DFT results

Compound	Space group	Case	Functional	Remark	Average DOS within approximately ±0.4 eV of the Fermi level [states/eV per atom]
AgCuGa	P-6m2	In substituting for Ga, 1 in 12	DFT-PBEsol	doubtful	0.281
Au9Ga2Bi	P6/mmm	-	r2SCAN+D3(BJ)-ATM	-	0.280